Simulation summary

At the hybrid DFT (HSE06) level, BaCd2Sb in P4mm shows a single-crystal elastic constant C44 of 9.50 GPa.
According to SevenNet-l3i5 (machine-learned potential), rhombohedral Be2CdZn2Se5 in No. 160 has a single-crystal elastic constant C44 of 19.79 GPa, a Poisson's ratio ν_H in the Hill approximation of 0.323, a polycrystalline P-wave velocity of 4.246 km/s, a v_t (polycrystal) of 2.173 km/s and a Debye characteristic temperature from elastic data of 257.4 K.
According to DFT (PBEsol), cubic FeGaSi in No. 216 has a single-crystal elastic constant C44 of 46.12 GPa, a Poisson's ratio ν_H in the Hill approximation of 0.375, a polycrystalline P-wave velocity of 5.865 km/s, a v_t (polycrystal) of 2.624 km/s and a Debye characteristic temperature from elastic data of 368.2 K.
At the MACE-MPA-0 (machine-learned potential) level, InAl4P5 in I-4m2 shows a single-crystal elastic constant C44 of 56.53 GPa, a Poisson's ratio ν_H in the Hill approximation of 0.302, an empirically predicted hardness H_V of 6.249 GPa, a polycrystalline P-wave velocity of 7.116 km/s, a v_t (polycrystal) of 3.792 km/s and a Debye characteristic temperature from elastic data of 451.6 K.
According to DFT (r2SCAN), rhombohedral Ag2TlBiCl6 in No. 146 has a single-crystal elastic constant C44 of 4.87 GPa, a Poisson's ratio ν_H in the Hill approximation of 0.424, a polycrystalline P-wave velocity of 2.600 km/s, a v_t (polycrystal) of 0.944 km/s and a Debye characteristic temperature from elastic data of 104.7 K.
At the hybrid DFT (HSE06) level, tetragonal TiCoAg in No. 107 shows a single-crystal elastic constant C44 of 82.46 GPa and a Poisson's ratio ν_H in the Hill approximation of 0.306.
At the PET-MAD-S 1.6 (machine-learned potential) level, Ti4N3 in R-3m (remark: doubtful: the cell is unstable against strain in DFT) shows a single-crystal elastic constant C44 of 99.26 GPa, a Poisson's ratio ν_H in the Hill approximation of 0.263, a polycrystalline P-wave velocity of 8.416 km/s, a v_t (polycrystal) of 4.770 km/s and a Debye characteristic temperature from elastic data of 715.7 K.
At the PET-OMAD-S (machine-learned potential) level, Y2IrIn in P4/mmm shows a single-crystal elastic constant C44 of 50.57 GPa, a Poisson's ratio ν_H in the Hill approximation of 0.326, a polycrystalline P-wave velocity of 3.657 km/s, a v_t (polycrystal) of 1.856 km/s and a Debye characteristic temperature from elastic data of 219.0 K.